DFT results

formula; case; method; remark; result
4H-silicon carbide; Ir_Si defect, 4H polytype, charge -2, spin 3/2, on the hexagonal site of Si, about C3v symmetry, nucleus: C with 4 Si at 1.88 to 1.90 Å, 4.77 Å from the atom with the most spin, mean of 3 alike; r²SCAN on HSE06 geometries; in a test radical the isotropic part was over 25% off the all-electron value; "isotropic ¹³C hyperfine coupling a 7.31 MHz; axial ¹³C hyperfine coupling b (A∥ = a + 2b) 0.75 MHz"
diamond (carbon); Al_C–Vac_C center, charge -1, spin 1, about D3d symmetry, nucleus: C with 4 C at 1.51 to 1.55 Å, 1.51 Å from the atom with the most spin, mean of 12 alike; PBEsol on HSE06 geometries; -; "isotropic ¹³C hyperfine coupling a -1.85 MHz; axial ¹³C hyperfine coupling b (A∥ = a + 2b) 0.84 MHz; net spin on the atom (in its Voronoi cell) 0.010 electrons"